DFT results

compound, symmetry, case, functional, workfunction [eV]
ScVSi2 (010) surface, "Pmc21, no. 26", 10.1-Å-thick slab, PBEsol, 3.59